Calculated properties

crystal & system & theory & remark & ΔE_rem (minimum over sites found, any ligands supplied by the surface) [eV] \\
\hline
monolayer H-terminated Si(110) (one H per top Si atom) after uptake of a further 9.6 H atoms per nm² & removal of one surface atom as SiH3(g), surface area of 1.25 nm² per cell & r2SCAN+rVV10 & not checked against measurements; a rebuilt layer, which a real surface needn't reach; an upper bound & 3.20 \\